DFT results

tetragonal As2OS2(113) slab (P4/nmm)
functional: r²SCAN+rVV10
γ_surf: 0.1 J m-2

orthorhombic Ca2Si (Pnma), (001) surface
functional: r²SCAN+rVV10
γ_surf: 0.8 J m-2

tetragonal Gd4SiS3(001) slab (I4/mmm)
functional: r2SCAN
γ_surf: 0.8 J m-2

rhombohedral Sr2AsCl(10-14) slab (R-3m)
functional: r²SCAN+rVV10
γ_surf: 0.5 J m-2

monoclinic Cu4AuAl(110) slab (C2/m)
functional: r2SCAN
γ_surf: 1.5 J m-2

hexagonal HfZr2(20-21) slab (P6/mmm)
functional: r2SCAN
γ_surf: 1.9 J m-2

cubic Laves phase ScFe2(100) slab
functional: r2SCAN
γ_surf: 2.0 J m-2

Ruddlesden-Popper Ba2SnO4(001) slab (I4/mmm)
functional: r2SCAN
γ_surf: 0.6 J m-2

cubic MgRh2Sn(331) slab (Fm-3m)
functional: r2SCAN
γ_surf: 1.6 J m-2

orthorhombic InSbSe(201) slab (Pnma)
functional: r²SCAN+rVV10
γ_surf: 0.4 J m-2

orthorhombic Sc3AgS(101) slab (Pnma)
functional: r2SCAN
γ_surf: 1.2 J m-2

tetragonal AcIr2In2(110) slab (I4/mmm)
functional: r²SCAN+rVV10
γ_surf: 1.4 J m-2

tetragonal Mg4CdSe5(310) slab (I-4)
functional: r²SCAN+rVV10
γ_surf: 0.7 J m-2

Ra2IrO5 (Pnma), (001) surface
functional: r2SCAN
γ_surf: 0.4 J m-2

orthorhombic Na5AsSe4Br2(011) slab (Amm2)
functional: r²SCAN+rVV10
γ_surf: 0.3 J m-2

Ta2B (I4/mcm), (211) surface
functional: r2SCAN
γ_surf: 3.2 J m-2

orthorhombic TiV2O4(201) slab (Cmmm)
functional: r²SCAN+rVV10
γ_surf: 1.3 J m-2

Nb4GaC2 (Cmcm), (131) surface
functional: r2SCAN
γ_surf: 2.4 J m-2

orthorhombic Sc2Si(100) slab (Pnma)
functional: r²SCAN+rVV10
γ_surf: 1.7 J m-2

NaCa2OsO6 (P21/c), (11-3) surface
functional: r2SCAN
γ_surf: 0.8 J m-2

Ti5Si3 (P63/mcm), (10-12) surface
functional: r2SCAN
γ_surf: 2.1 J m-2

monoclinic Mg2BN2Br(110) slab (C2/c)
functional: r2SCAN
γ_surf: 0.7 J m-2

hexagonal Mn5Ga3(10-11) slab (P6_3/mcm)
functional: r2SCAN
γ_surf: 1.5 J m-2

cubic Ta3SiN4(211) slab (Pm-3m)
functional: r2SCAN
remark: perhaps lowered by a distortion
γ_surf: 0.1 J m-2